Simulation summary

CaFeN [P42/mmc]
functional: r2SCAN
modulus of rigidity: 60 GPa
modulus of elasticity in tension: 150 GPa

ZnMnGa4S8 [P-4]
functional: Boltzmann equation in the hybrid HSE06
off-diagonal fraction κOD/κL at 300 K from phonon Boltzmann transport at the HSE06 level: 0.87 %
mean frequency-normalised phonon linewidth at 300 K from HSE06 Boltzmann transport: 0.95 %

Cs2AgTaTe4(130) surface [C2]
functional: r2SCAN+rVV10
γ_surf: 0.24 J/m²

Cr2Ti2O7 [P-1]
functional: HSEsol
theoretical direct gap Eg^dir: 3.47 eV
density: 4.75 g/cc
formation energy ΔEcp relative to the most competing phases: 21 meV/atom